r2SCAN ΔSCF run on amorphous In-Ga-Zn oxide (In:Ga:Zn = 1:1:4), O atom (of those within 4 Å) whose 1s level changes most at an O vacancy (charge 0) (remark: not checked against measurements; a learned potential made the glass; some sites may ionize in a larger cell; some sites include a lasting rearrangement of the glass) finished: core-level O 1s binding-energy shift (relative to its element's mean in the defect-free film, mean over the 3 sites where it's bonded to 1 In, 1 Ga and 2 Zn) = 0.10 eV, core-level O 1s binding-energy shift (relative to its element's mean in the defect-free film, mean over the 5 sites where it's bonded to 4 Zn) = -0.02 eV
r2SCAN run on bulk InSb (F-43m) in which 3.12% of the indium sites are occupied by silicon (impurity density 4.5×10²⁰ cm⁻³), ordered doping with neutral centers, lattice parameters constrained to undoped r2SCAN+rVV10 values, excluding spin-orbit coupling (remark: the same calculation in HSE06 missed its lab check; the sampled k-points may miss some valleys) finished: optical effective mass of the electrons = 0.178 m_e, unscreened plasma energy = 1.87 eV